Calculations on barium palladium oxide (BaPdO$_{2}$) in Pnma with r2SCAN yield a bulk modulus of 58 GPa.
With r2SCAN, we obtain for calcium gold antimonide (Ca$_{4}$AuSb$_{2}$) in I$\bar{4}$2d a bulk modulus of 40 GPa.
With r²SCAN+rVV10, we obtain for Ag2HgSnTe2S2 in C2 a bulk modulus of 43 GPa.
Calculations on thallium osmium oxide (Tl$_{2}$OsO$_{5}$) in P6$_{3}$/m with r2SCAN yield a bulk modulus of 27 GPa.
With r2SCAN, we obtain for Na$_{4}$Sn$_{2}$Si$_{3}$O$_{12}$ in R$\bar{3}$c a bulk modulus of 120 GPa.
Calculations on Tl2Ta3HS6 in P63/mcm with r2SCAN yield a bulk modulus of 55 GPa.
Calculations on BeNi7Se15S in Cm with r2SCAN yield a bulk modulus of 77 GPa.
Calculations on BaLa$_{3}$SbTe$_{3}$ in R3m with r²SCAN+rVV10 yield a bulk modulus of 51 GPa.
With r2SCAN, we obtain for Ag14Sb12O37 in P1 a bulk modulus of 92 GPa.
With r2SCAN, we obtain for Lu2PtGa in Fm-3m a bulk modulus of 106 GPa.
With r²SCAN+U, we obtain for NiTi(PO$_{4}$)$_{2}$ in Pnnm a bulk modulus of 103 GPa.
Calculations on lanthanum cobalt sulfide (La$_{5}$CoS$_{4}$) in I4/m with r2SCAN yield a bulk modulus of 68 GPa.
Calculations on intermetallic CoPt in I4$_{1}$/amd with r2SCAN yield a bulk modulus of 231 GPa.
With r2SCAN, we obtain for CsRbGa$_{2}$O(BO$_{3}$)$_{2}$ in C222$_{1}$ a bulk modulus of 31 GPa.
With r2SCAN, we obtain for intermetallic Nb$_{3}$Cu$_{2}$Tl$_{2}$ in P4/nmm a bulk modulus of 73 GPa.
Calculations on cerium promethium nitride (CePmN$_{2}$) in R$\bar{3}$m with r2SCAN yield a bulk modulus of 136 GPa.
With PBEsol, we obtain for lutetium titanium silicide (LuTiSi) in I4/mmm a bulk modulus of 100 GPa.
Calculations on Sr4HfIr2TaO12 in P-1 with r2SCAN yield a bulk modulus of 187 GPa.
Calculations on Sc$_{2}$CS in R$\bar{3}$m with r2SCAN yield a bulk modulus of 132 GPa.
With r2SCAN, we obtain for RuTaO4 in Cmmm a bulk modulus of 249 GPa.
With r²SCAN+U, we obtain for Y3Al3Mo2O12 in Ia-3d a bulk modulus of 175 GPa.
Calculations on NaY$_{3}$Sc$_{4}$Si$_{3}$Te in P4/nmm with r2SCAN yield a bulk modulus of 61 GPa.
With r²SCAN+rVV10, we obtain for Y2GeTe4 in R-3m a bulk modulus of 30 GPa.
With r2SCAN, we obtain for barium niobium oxide (Ba$_{4}$Nb$_{14}$O$_{23}$) in Cmmm a bulk modulus of 182 GPa.